Simulation summary

single gas-phase pair of neutral In and Ta atoms, ΔE = E$_{pair}$ − ΣE_atom, lowest electronic state identified; scalar-relativistic LDA (remark: not checked against measurements; lacks spin-orbit coupling, which matters here); energy relative to the separated atoms at R = 1.1 Å 169.4 eV; energy relative to the separated atoms at R = 1.2 Å 110.4 eV; energy relative to the separated atoms at R = 1.3 Å 72.33 eV; energy relative to the separated atoms at R = 1.4 Å 47.50 eV; energy relative to the separated atoms at R = 1.5 Å 31.19 eV; energy relative to the separated atoms at R = 1.6 Å 20.33 eV
single gas-phase pair of neutral Ne and Ta atoms, ΔE = E$_{pair}$ − ΣE_atom, lowest electronic state identified; scalar-relativistic LDA (remark: not checked against measurements); energy relative to the separated atoms at R = 0.6 Å 573.2 eV; energy relative to the separated atoms at R = 0.7 Å 322.3 eV
single gas-phase pair of neutral P and Rh atoms, ΔE = E$_{pair}$ − ΣE_atom, lowest electronic state identified; scalar-relativistic ωB97M-V (remark: not checked against measurements); energy relative to the separated atoms at R = 1.1 Å 58.45 eV; energy relative to the separated atoms at R = 1.2 Å 34.55 eV; energy relative to the separated atoms at R = 1.3 Å 19.71 eV; energy relative to the separated atoms at R = 1.4 Å 10.25 eV; energy relative to the separated atoms at R = 1.5 Å 4.371 eV; energy relative to the separated atoms at R = 1.6 Å 0.784 eV
an isolated pair of neutral Br and Cs atoms, lowest electronic state found, relative to the separate atoms; scalar-relativistic r2SCAN (remark: not checked against measurements); energy relative to the separated atoms at R = 0.7 Å 953.3 eV; energy relative to the separated atoms at R = 0.8 Å 580.9 eV; energy relative to the separated atoms at R = 0.9 Å 368.8 eV; energy relative to the separated atoms at R = 1 Å 245.0 eV; energy relative to the separated atoms at R = 1.1 Å 168.0 eV; energy relative to the separated atoms at R = 1.2 Å 117.1 eV
single gas-phase pair of neutral Ar and Ru atoms, ΔE = E$_{pair}$ − ΣE_atom, lowest electronic state identified; scalar-relativistic PBE0 (remark: not checked against measurements); energy relative to the separated atoms at R = 1.2 Å 47.90 eV; energy relative to the separated atoms at R = 1.3 Å 31.82 eV; energy relative to the separated atoms at R = 1.4 Å 21.34 eV; energy relative to the separated atoms at R = 1.5 Å 14.38 eV; energy relative to the separated atoms at R = 1.6 Å 9.550 eV; energy relative to the separated atoms at R = 1.8 Å 4.209 eV
single gas-phase pair of neutral Sb and Os atoms, ΔE = E$_{pair}$ − ΣE_atom, lowest electronic state identified; scalar-relativistic ωB97M-V (remark: not checked against measurements); energy relative to the separated atoms at R = 0.9 Å 480.2 eV; energy relative to the separated atoms at R = 1 Å 304.7 eV
single gas-phase pair of neutral Ti and Zn atoms, ΔE = E$_{pair}$ − ΣE_atom, lowest electronic state identified; scalar-relativistic MP2 (remark: not checked against measurements); energy relative to the separated atoms at R = 0.2 Å 11987.6 eV; energy relative to the separated atoms at R = 0.25 Å 7279.9 eV; energy relative to the separated atoms at R = 0.3 Å 4696.2 eV; energy relative to the separated atoms at R = 0.35 Å 3202.9 eV; energy relative to the separated atoms at R = 0.4 Å 2285.6 eV; energy relative to the separated atoms at R = 0.45 Å 1634.7 eV
single gas-phase pair of neutral Ar and Ba atoms, ΔE = E$_{pair}$ − ΣE_atom, lowest electronic state identified; scalar-relativistic Hartree-Fock (remark: not checked against measurements); energy relative to the separated atoms at R = 0.25 Å 10286.3 eV; energy relative to the separated atoms at R = 0.3 Å 6717.5 eV; energy relative to the separated atoms at R = 0.35 Å 4532.9 eV; energy relative to the separated atoms at R = 0.4 Å 3193.3 eV; energy relative to the separated atoms at R = 0.45 Å 2332.4 eV; energy relative to the separated atoms at R = 0.5 Å 1750.1 eV